crystal & system & theory & on-site force constant of Be (softest direction) [eV/Å²] & on-site force constant of Be (intermediate direction) [eV/Å²] & on-site force constant of Be (stiffest direction) [eV/Å²] \\
\hline
cubic diamond (C) & substitutional beryllium, charge state +1, 3 unpaired electrons & r²SCAN & 17.4 & 18.4 & 18.4 \\